Q: What does GFN1-xTB (tight binding) give for TiMo$_{2}$TaS$_{8}$ (P$\bar{6}$m2) (remark: doubtful: it relaxed to a cell whose proportions differ from the given one's by over 8%)?
A: The mean atomic volume is 17.5 Å³ per atom.

Q: What does r2SCAN meta-GGA give for Ni$_{4}$Mo$_{3}$WSe$_{16}$ (C2)?
A: The density is 7.086 g/cm³, the average nearest-neighbor distance is 2.428 Å, the a is 10.72 Å, the b-axis lattice constant is 13.97 Å, the length of lattice vector c is 8.095 Å and the conventional unit-cell parameter β is 130.4 deg.

Task: estimate the PET-OMat-S (machine-learned potential) result for Hf$_{3}$C$_{2}$N (P$\bar{3}$m1).
Answer: E$_{f}$ -1.34 eV per atom

Q: What does DFT-LDA give for CdMg3S4 (Pmm2)?
A: The E$_{f}$ is -1.31 eV per atom.

Q: What does MACE-MPA-0 (machine-learned potential) give for chalcopyrite BeGeN$_{2}$?
A: The lowest ω$_{opt}$(Γ) (< 0 if imaginary) is 255.6 cm-1.

Task: estimate the DFT-LDA result for TiNb$_{2}$Cu (P4mm).
Answer: DOS within ~0.2 eV of E$_{F}$ 0.974 states/eV per atom and average v$_{F}$ 3.299 10⁵ m/s

Task: estimate the SevenNet-0 (machine-learned potential) result for RbLiCuSe$_{2}$ (I$\bar{4}$m2) (remark: without LO-TO splitting).
Answer: highest phonon wavenumber at q = 0 (without LO–TO splitting) 343 cm-1

Q: What does PET-OMat-S (machine-learned potential) give for USAs (P4/nmm)?
A: The lowest ω$_{opt}$(Γ) (< 0 if imaginary) is 72.19 cm-1.

Task: estimate the SevenNet-l3i5 (machine-learned potential) result for TiInF$_{6}$ (R$\bar{3}$) (remark: doubtful: it relaxed to a cell whose proportions differ from the given one's by over 8%).
Answer: E$_{f}$ -2.99 eV per atom

Task: estimate the HSE06 hybrid DFT result for SrNiSO$_{6}$ (P312) (+1% biaxial strain in the (0001) plane, other dimensions held).
Answer: electron effective mass 2.72 m0

Q: What does r2SCAN meta-GGA give for NpTe (Fm$\bar{3}$m)?
A: The magnetic moment per atom is 2.28 Bohr magnetons per atom.

Task: estimate the HSE06+D3 result for HgO (P3$_{2}$21) (-1.5% biaxial strain in the (10-10) plane) (remark: doubtful).
Answer: harmonic average of the effective mass of holes over crystal directions 1.462 m0

Q: What does MS-PBEl give for Cu$_{7}$Cd (Fm$\bar{3}$m)?
A: The DOS within ~0.2 eV of E$_{F}$ is 0.313 states/eV per atom.

Task: estimate the PET-OMat-S (machine-learned potential) result for Pt$_{2}$Cu$_{3}$Ga$_{2}$ (R3m) (+3% uniaxial strain along [0001], other dimensions held).
Answer: ΔE vs. the undeformed cell 8.770 meV/atom and tension-positive uniaxial stress 6.354 GPa

Q: What does SevenNet-0 (machine-learned potential) give for YAg3Sb2 (P-3m1) (remark: without LO-TO splitting)?
A: The highest phonon wavenumber at q = 0 (without LO–TO splitting) is 126 cm-1.

Task: estimate the DFT (PBEsol) result for orthorhombic IrSi (+1% biaxial strain in the (001) plane).
Answer: DOS within ~0.2 eV of E$_{F}$ 0.451 states/eV per atom, ΔE vs. the undeformed cell 3.098 meV/atom and mean in-plane stress (negative in compression) 3.600 GPa

Q: What does HSEsol give for AuAlSe2 (I-42d) (on the lattice of AgAlSe2)?
A: The calculated energy band gap is 0.96 eV.

Task: estimate the HSE06+D3 result for HfSe$_{3}$ (Cmcm) (-0.5% biaxial strain in the (010) plane).
Answer: longest Hf bond length in the first coordination shell 2.842 Å and ε$_{⊥}$ (normal to the (010) plane) 0.128 %

Task: estimate the DFT (PBEsol) result for HgTe (P6$_{3}$/mmc) (at 4 GPa).
Answer: average v$_{F}$ 4.054 10⁵ m/s

Task: estimate the DFT (PBEsol) result for 1T-PdSe2 (P-3m1) (-1.2% uniaxial strain along [0001]).
Answer: DOS within ~0.2 eV of E$_{F}$ 0.407 states/eV per atom, average v$_{F}$ 5.740 10⁵ m/s, ΔE vs. the undeformed cell 0.516 meV/atom and tension-positive uniaxial stress -0.725 GPa

Task: estimate the SOGGA11 result for ZrTa$_{2}$W$_{8}$ (C2/m) (remark: doubtful: it includes the strain energy of another functional's geometry).
Answer: E$_{f}$ -0.02 eV per atom

Q: What does MACE-MPA-0 (machine-learned potential) give for NaAuSe (Cmme)?
A: The shear modulus (VRH average) is 8.22 GPa, the VRH Young's modulus is 22.16 GPa, the isotropic Poisson ratio (VRH) is 0.348, the isotropic aggregate V$_{P}$ is 2.394 km/s, the transverse sound velocity v$_{t}$ of the polycrystalline aggregate is 1.155 km/s and the Debye characteristic temperature from elastic data is 129.1 K.

Task: estimate the PET-OMat-S (machine-learned potential) result for Y$_{2}$TiNb$_{3}$Ge$_{4}$ (C222).
Answer: lowest ω$_{opt}$(Γ) (< 0 if imaginary) 103.8 cm-1

Task: estimate the r2SCAN meta-GGA result for Rh2NiAgAl4 (Amm2) (at 10 GPa).
Answer: DOS within ~0.2 eV of E$_{F}$ 0.380 states/eV per atom

Task: estimate the DFT (PBEsol) result for PdF2 (P42/mnm) (on the lattice of NiF2).
Answer: calculated energy band gap 0.00 eV

Task: estimate the SevenNet-l3i5 (machine-learned potential) result for HgGa$_{2}$S$_{2}$Se$_{2}$ (P1).
Answer: shear modulus (VRH average) 16.50 GPa, VRH Young's modulus 42.28 GPa, isotropic Poisson ratio (VRH) 0.281, isotropic aggregate V$_{P}$ 3.217 km/s, transverse sound velocity v$_{t}$ of the polycrystalline aggregate 1.774 km/s and Debye characteristic temperature from elastic data 200.2 K

Task: estimate the BEEF-vdW result for C$_{8}$H$_{12}$S$_{4}$ (P$\bar{1}$).
Answer: mean atomic volume 12.6 Å³ per atom

Task: estimate the HSEsol result for SrPb$_{2}$N$_{2}$ (P$\bar{3}$m1).
Answer: calculated energy band gap 1.11 eV

Q: What does PBEsol+DMFT give for Ta$_{2}$Cr$_{2}$AlC$_{3}$ (P6$_{3}$/mmc) (+0.5% biaxial strain in the (0001) plane)?
A: The largest persistent d-electron local moment in the paramagnet is 0.624 μ_B, the maximum equal-time d-shell moment is 2.028 μ_B and the quasiparticle mass renormalisation is 1.597.

Task: estimate the r2SCAN meta-GGA result for InAlPSb (P2$_{1}$/m).
Answer: a 3.809 Å, b-axis lattice constant 4.969 Å, length of lattice vector c 9.813 Å, density 5.306 g/cm³, average nearest-neighbor distance 2.582 Å and conventional unit-cell parameter β 96.94 deg

Q: What does DFT-LDA give for thiourea (CH4N2S) (Pnma)?
A: The calculated energy band gap is 3.23 eV.

Task: estimate the r2SCAN meta-GGA result for Ru$_{6}$Co$_{6}$CuNi$_{3}$ (Fmm2).
Answer: magnetic moment per atom 0.99 Bohr magnetons per atom